{"formula": "Tl3AsSe2S", "sg": "Cm", "case": "(010) surface, 9.6 Å film", "xc": "HSE06@PBE", "E_vac − E_CBM [eV]": 3.15}
{"formula": "GeBiScTe₄", "case": "2D sheet", "xc": "DFT-PBEsol", "remark": "doubtful", "E_vac − E_CBM [eV]": 4.81}
{"formula": "HfO2", "sg": "P21212", "case": "(010) surface, 5.1 Å film", "xc": "DFT-PBEsol", "E_vac − E_CBM [eV]": 1.80, "measured": "HfO2 (phase not stated): electron affinity 2.7 eV"}
{"formula": "PbSe", "case": "slab model of the (001) surface, ≈9 Å thick, Pb → Mg substitution at the outermost Pb sites", "xc": "MS2", "E_vac − E_CBM [eV]": 4.50}
{"formula": "Y₂TeO₆(10-11) surface", "sg": "R-3", "case": "4.9-Å-thick slab", "xc": "DFT-PBE", "E_vac − E_CBM [eV]": 2.93}
{"formula": "diamond (C)", "case": "(110) surface, H-terminated 3.8 Å slab", "xc": "HSE06@PBE", "E_vac − E_CBM [eV]": 0.89}
{"formula": "2H-WTe₂", "case": "2D sheet, 2 monolayers", "xc": "MS2", "E_vac − E_CBM [eV]": 3.71}
{"formula": "ZrSn3Se8", "sg": "P-3m1", "case": "sheet, 1 layer", "xc": "r2SCAN+D3(BJ)", "E_vac − E_CBM [eV]": 5.81}
{"formula": "AgRhO₂(10-10) surface", "sg": "P6₃/mmc", "case": "10.6-Å-thick slab", "xc": "PW91", "E_vac − E_CBM [eV]": 4.58}
{"formula": "wurtzite CdO(11-20) surface", "case": "3.6-Å-thick slab", "xc": "HSE03", "E_vac − E_CBM [eV]": 4.47}
{"formula": "ScCuS₂(11-20) surface", "sg": "P3m1", "case": "3.7-Å-thick slab", "xc": "HSEsol", "E_vac − E_CBM [eV]": 3.33}
{"formula": "chalcopyrite Ga₂PAs(110) surface", "case": "5.9-Å-thick slab", "xc": "HSE06@PBE", "E_vac − E_CBM [eV]": 4.69}